Calculated properties

[SOGGA] YInSnBr6 [P312], (11-20) surface, 14.8 Å film: calculated smallest direct gap = 2.717 eV
[HSE06 hybrid DFT] fcc Ir, Re on a lattice site, 3.7% Re-doped (remark: doubtful): density of states within about 0.4 eV of the Fermi level = 0.570 states/eV per atom
[PET-OMat-S (machine-learned potential)] Ti4Co3 [R-3], neutral Ti vacancy (next to 7 Co and 7 Ti), 28-atom cell, Ti-rich: formation energy = 0.20 eV
[r2SCAN+rVV10] Hf2Si [I4/mcm], Ga substituting for Hf, 1 in 16: density of states within about 0.4 eV of the Fermi level = 0.464 states/eV per atom